Within r²SCAN+rVV10, the band of the antisymmetric deformation of CH3 bonded to C (mixed with the scissor of CH2 bonded to C and N; 3 modes per cell) at the reacting site after the step (O)2Hf(NEtMe)2* + H2O → (O)2Hf(NEtMe)(OH)* + HNEtMe (earlier: Hf(NEtMe)4 binds at O-H and loses NEtMe as HNEtMe, then the grafted group loses NEtMe as HNEtMe to another O-H) on amorphous SiO2 with 4.1 OH/nm² (1.5 nm² per periodic cell) (remark: such values missed their lab check in r2SCAN+rVV10; one small patch, and a learned potential made the glass; the product may have lower forms) is found to have a lowest harmonic frequency in the band of 1469 cm⁻¹, an upper end of the band's harmonic frequency range of 1494 cm⁻¹, a harmonic IR band position for out-of-plane polarization of 1477 cm⁻¹ and a harmonic vibrational wavenumber for polarisation in the surface plane of 1484 cm⁻¹. Within r²SCAN+rVV10, the band of the rock of CH3 bonded to Si (mixed with the antisymmetric Si-C stretch of CH3 bonded to Si; the 2nd highest in wavenumber of 3 such; 2 modes per cell) at the reacting site before the step SiMe3* → SiMe2* + Me* (earlier: SiMe3(NMe2) dissociates at its bond to NMe2) on bare Ir(111) (1.0 nm² cell) (remark: such values missed their lab check in r2SCAN+rVV10) is found to have a lowest harmonic frequency in the band of 717 cm⁻¹ and an upper end of the band's harmonic frequency range of 737 cm⁻¹. The band of the Ga-O stretch of OH bonded to Ga (mixed with the torsion of OH bonded to Ga; 10 modes per cell) on (0001) surface of GaN with three quarters of the outermost gallium atoms bonded to OH and the remainder to H2O (1.0 nm² per periodic cell) was studied in r²SCAN+rVV10 (remark: the slab has an unscreened polarization field), where its lowest harmonic frequency in the band equals 566 cm⁻¹, its upper end of the band's harmonic frequency range equals 633 cm⁻¹, its harmonic IR band position for out-of-plane polarization equals 627 cm⁻¹ and its harmonic vibrational wavenumber for polarisation in the surface plane equals 592 cm⁻¹. Within r²SCAN+rVV10, the band of the rock of CH3 bonded to Si (mixed with the antisymmetric Si-C stretch of CH3 bonded to Si; the 3rd highest in wavenumber of 3 such; 3 modes per cell) at the reacting site after the step SiMe3(NMe2) → SiMe3* + NMe2* on Ru(0001), with a quarter layer of O in hcp hollows (2×2) (1.0 nm² cell) (remark: such values missed their lab check in r2SCAN+rVV10; the product may have lower forms) is found to have a lowest harmonic frequency in the band of 662 cm⁻¹ and an upper end of the band's harmonic frequency range of 695 cm⁻¹. Within r²SCAN+rVV10, the band of the rock of NH2 bonded to Si (mixed with the motion of the slab's own bonds; 7 modes per cell) at the reacting site before the step N-H* + MoCl5 → N-MoCl4* + HCl on β-Si3N4(0001) (NH2: 6.0 nm⁻², NH: 6.0 nm⁻²) (1.5 nm² per periodic cell) (remark: such values missed their lab check in r2SCAN+rVV10) is found to have a lowest harmonic frequency in the band of 870 cm⁻¹, an upper end of the band's harmonic frequency range of 910 cm⁻¹, a harmonic IR band position for out-of-plane polarization of 901 cm⁻¹ and a harmonic vibrational wavenumber for polarisation in the surface plane of 877 cm⁻¹. Within r²SCAN+rVV10, the band of the antisymmetric deformation of CH3 bonded to Si (2 modes per cell) at the reacting site before the step Cl* + SiMe3* → SiMe3Cl (earlier: SiMe3Cl dissociates at its bond to Cl) on bare Mo(110) (1.1 nm² cell) (remark: such values missed their lab check in r2SCAN+rVV10) is found to have a lowest harmonic frequency in the band of 1429 cm⁻¹ and an upper end of the band's harmonic frequency range of 1438 cm⁻¹. The band of the rock of GeH3 bonded to Ge (2 modes per cell) at the reacting site after the step Ge2H6(g) → Ge2H5* + H* (at the two atoms of one dimer (bare Si and bare Ge)) on otherwise H-terminated Si(001)-2×1 (2.4 nm² per periodic cell) was studied in r²SCAN+rVV10 (remark: the product may have lower forms), where its lowest harmonic frequency in the band equals 453 cm⁻¹, its upper end of the band's harmonic frequency range equals 470 cm⁻¹, its harmonic IR band position for out-of-plane polarization equals 470 cm⁻¹ and its harmonic vibrational wavenumber for polarisation in the surface plane equals 456 cm⁻¹. Within r²SCAN+rVV10, the band of the bend of CH bonded to two C and Ru (mixed with the C-C stretch of CH2 bonded to two C; the 7th highest in wavenumber of 7 such; 3 modes per cell) at the reacting site after the step Ru(chd)(CO)3 → Ru(chd)(CO)2* + CO (chd = 1,3-cyclohexadiene) on hydroxylated α-Al2O3(0001), with 15.3 bridging OH per nm² (1.4 nm² cell) (remark: such values missed their lab check in r2SCAN+rVV10; the product may have lower forms) is found to have a lowest harmonic frequency in the band of 848 cm⁻¹ and an upper end of the band's harmonic frequency range of 864 cm⁻¹. The band of the Hf-F stretch of F bonded to two Hf (3 modes per cell) on amorphous HfO2 surface with 6.7 fluorine atoms per square nanometer (1.2 nm² per periodic cell) was studied in r²SCAN+rVV10 (remark: such values missed their lab check in r2SCAN+rVV10; one small patch, and a learned potential made the glass; less sure, as it couples to atoms that were held), where its lowest harmonic frequency in the band equals 445 cm⁻¹ and its upper end of the band's harmonic frequency range equals 499 cm⁻¹. Within r²SCAN+rVV10, the band of the antisymmetric deformation of CH3 bonded to N (4 modes per cell) at the reacting site after the step SiMe3(NMe2) → SiMe3* + NMe2* on uncovered (110) face of copper (1.1 nm² per periodic cell) (remark: such values missed their lab check in r2SCAN+rVV10; the product may have lower forms) is found to have a lowest harmonic frequency in the band of 1438 cm⁻¹ and an upper end of the band's harmonic frequency range of 1490 cm⁻¹. Within r²SCAN+rVV10, the band of the antisymmetric N-C stretch of CH3 bonded to N (3 modes per cell) at the reacting site after the step Ge-H* + Hf(NMe2)4 → Ge-Hf(NMe2)3* + HNMe2 on H-terminated Ge(100)-(2×1) (one H per dimer atom) (1.3 nm² per periodic cell) (remark: the product may have lower forms) is found to have a lowest harmonic frequency in the band of 1177 cm⁻¹ and an upper end of the band's harmonic frequency range of 1188 cm⁻¹. The band of the symmetric C-H stretch of CH3 bonded to N (6 modes per cell) at the reacting site after the step O-H* + Hf(NMe2)4 → O-Hf(NMe2)3* + HNMe2 on OH-terminated 4H-SiC(0001) (one OH per surface Si atom) (1.0 nm² per periodic cell) was studied in r²SCAN+rVV10 (remark: an idealized termination; the product may have lower forms), where its lowest harmonic frequency in the band equals 2909 cm⁻¹ and its upper end of the band's harmonic frequency range equals 2950 cm⁻¹. Within r²SCAN+rVV10, the band of the rock of CH3 bonded to N (mixed with the rock of CH3 bonded to C; the higher in wavenumber of 2 such; 3 modes per cell) at the reacting site after the step N-H* + Hf(NEtMe)4 → N-Hf(NEtMe)3* + HNEtMe on AlN(10-10) fully covered with Al–NH2 and N–H groups (one adsorbate per top-layer Al or N) (0.9 nm² per periodic cell) (remark: noisy force constants; the product may have lower forms) is found to have a lowest harmonic frequency in the band of 1215 cm⁻¹ and an upper end of the band's harmonic frequency range of 1240 cm⁻¹. Within r²SCAN+rVV10, the band of the symmetric C-H stretch of CH3 bonded to Si (3 modes per cell) at the reacting site after the step SiMe3(NMe2) → SiMe3* + NMe2* on uncovered (111) face of aluminum (1.1 nm² per periodic cell) (remark: such values missed their lab check in r2SCAN+rVV10; the product may have lower forms) is found to have a lowest harmonic frequency in the band of 2986 cm⁻¹ and an upper end of the band's harmonic frequency range of 3002 cm⁻¹. Within r²SCAN+rVV10, the band of the antisymmetric deformation of CH3 bonded to C (mixed with the scissor of CH2 bonded to C and N; 4 modes per cell) at the reacting site before the step O-SiH2(NEt2)* + H2O → O-SiH2(OH)* + HNEt2 (earlier: SiH2(NEt2)2 binds at O-H and loses NEt2 as HNEt2) on amorphous InGaZnO4 with 6.9 OH/nm² (1.2 nm² per periodic cell) (remark: such values missed their lab check in r2SCAN+rVV10; one small patch, and a learned potential made the glass) is found to have a lowest harmonic frequency in the band of 1464 cm⁻¹ and an upper end of the band's harmonic frequency range of 1503 cm⁻¹.